Computed values

We ran HSE06 on the (311) surface of L12 AuCu3 (Pm-3m) (6.7 Å film) (remark: doubtful: it includes the strain energy of another functional's geometry) and found that its specific surface energy is 1.4 J/m^2. We ran HISS on the (11-20) surface of Na4CdAs2 (R-3m, #166) (t_film = 12.8 Å) (remark: doubtful: it includes the strain energy of another functional's geometry) and found that its specific surface energy is 0.4 J/m^2. When the (010) surface of Cu2HgGeS3Te (Cm, #8) (t_film = 4.0 Å) is calculated with rev-vdW-DF2 (remark: doubtful: it includes the strain energy of another functional's geometry), the specific surface energy is 0.5 J/m^2. We ran HISS on the (11-20) surface of Sr2AsCl (R-3m) (8.9 Å film) (remark: doubtful: it includes the strain energy of another functional's geometry) and found that its specific surface energy is 0.7 J/m^2. We ran PET-OMat-S (machine-learned potential) on the (100) surface of Ni3Sb (I4/mmm, #139) (t_film = 7.3 Å) and found that its specific surface energy is 1.6 J/m^2. We ran optB86b-vdW on the (110) surface of Ba2Ca3Ag2 (C2/m, #12) (t_film = 8.4 Å) (remark: doubtful: it includes the strain energy of another functional's geometry) and found that its specific surface energy is 0.6 J/m^2. When the (100) surface of Mg2YAu (Cmcm, #63) (t_film = 10.9 Å) is calculated with r2SCAN, the specific surface energy is 1.1 J/m^2. We ran r2SCAN on the (101) surface of Ir4Al (I4/m, #87) (t_film = 9.7 Å) and found that its specific surface energy is 2.9 J/m^2. When the (010) surface of strontium titanate (SrTiO3) (P21/m, #11) (t_film = 5.8 Å) is calculated with WC (remark: doubtful: it includes the strain energy of another functional's geometry), the specific surface energy is 0.9 J/m^2. We ran HISS on the (010) surface of Cd5SeTe4 (Imm2, #44) (t_film = 11.3 Å) (remark: doubtful: it includes the strain energy of another functional's geometry) and found that its specific surface energy is 0.3 J/m^2. When the (010) surface of InAlPSb (Cc) (17.0 Å film) is calculated with r2SCAN, the specific surface energy is 0.7 J/m^2. When the (10-10) surface of Mg2MnNi3 (P63/mmc, #194) (t_film = 4.2 Å) is calculated with PET-OMat-S (machine-learned potential), the specific surface energy is 1.5 J/m^2. We ran PBEsol on the (100) surface of TiPt (Pnma, #62) (t_film = 10.1 Å) and found that its specific surface energy is 2.3 J/m^2. We ran r2SCAN+D4+SOC on the (100) surface of RbZnInAs2 (C2/m, #12) (t_film = 13.5 Å) (remark: doubtful: it includes the strain energy of another functional's geometry) and found that its specific surface energy is 0.5 J/m^2. We ran PBEsol on the (010) surface of Pd4Ag (Immm) (7.8 Å film) and found that its specific surface energy is 1.8 J/m^2. We ran MACE-MPA-0 (machine-learned potential) on the (100) surface of praseodymium oxytelluride (Pr2O2Te) (I4/mmm, #139) (t_film = 4.0 Å) and found that its specific surface energy is 0.7 J/m^2. We ran r2SCAN on the (11-20) surface of FeCo7 (P-6m2, #187) (t_film = 4.9 Å) (remark: doubtful: the cells may differ in a second way, such as a distortion that only some of them made, so their differences needn't come from the stated change) and found that its specific surface energy is 2.4 J/m^2. We ran r2SCAN+D4 on the (010) surface of Al3BNP3 (Cm, #8) (t_film = 7.0 Å) and found that its specific surface energy is 0.8 J/m^2. When the (0001) surface of TaIr3 (R-3m, #166) (t_film = 17.8 Å) is calculated with HSE12s (remark: doubtful: it includes the strain energy of another functional's geometry), the specific surface energy is 3.1 J/m^2. We ran r2SCAN+rVV10 on the (11-20) surface of TlMnSbI6 (P312) (7.5 Å film) (remark: doubtful: it includes the strain energy of another functional's geometry) and found that its specific surface energy is 0.2 J/m^2. When the (110) surface of MgScZrIr (F-43m, #216) (t_film = 14.1 Å) is calculated with r2SCAN (remark: doubtful: the cells may differ in a second way, such as a distortion that only some of them made, so their differences needn't come from the stated change), the specific surface energy is 1.0 J/m^2. We ran r2SCAN on the (11-20) surface of LaScNi2Si2 (P-3m1) (6.2 Å film) and found that its specific surface energy is 1.7 J/m^2. When the (001) surface of Mn2CuAs2O8 (P-1) (12.3 Å film) is calculated with r2SCAN+rVV10 (remark: doubtful: it includes the strain energy of another functional's geometry), the specific surface energy is 0.6 J/m^2. When the (11-20) surface of HgAsP (P3m1, #156) (t_film = 7.0 Å) is calculated with PET-MAD-S 1.6 (machine-learned potential), the specific surface energy is 0.4 J/m^2. When the (010) surface of LaCrOSe2 (C2/m, #12) (t_film = 3.9 Å) is calculated with PBEsol, the specific surface energy is 0.6 J/m^2. We ran HSE06 on the (110) surface of HfTiCu (P4/nmm, #129) (t_film = 10.8 Å) (remark: doubtful: it includes the strain energy of another functional's geometry) and found that its specific surface energy is 2.1 J/m^2. We ran optPBE-vdW on the (010) surface of Y3GaSe2 (Immm, #71) (t_film = 14.4 Å) (remark: doubtful: it includes the strain energy of another functional's geometry) and found that its specific surface energy is 0.8 J/m^2. We ran r2SCAN on the (11-20) surface of BaPtTeO6 (P312, #149) (t_film = 5.3 Å) (remark: doubtful: the cells may differ in a second way, such as a distortion that only some of them made, so their differences needn't come from the stated change) and found that its specific surface energy is 1.2 J/m^2. We ran r2SCAN on the (100) surface of SrCa4S5 (C2/m, #12) (t_film = 11.6 Å) and found that its specific surface energy is 1.3 J/m^2. We ran SevenNet-l3i5 (machine-learned potential) on the (010) surface of LaVOSe2 (C2/m, #12) (t_film = 5.8 Å) and found that its specific surface energy is 0.7 J/m^2. When the (100) surface of K2CdSnS4 (I-4, #82) (t_film = 7.2 Å) is calculated with PET-OMAD-S (machine-learned potential), the specific surface energy is 0.2 J/m^2. We ran SOGGA on the (110) surface of FeCoNi4 (Pmm2) (8.0 Å film) (remark: doubtful: it includes the strain energy of another functional's geometry) and found that its specific surface energy is 2.5 J/m^2.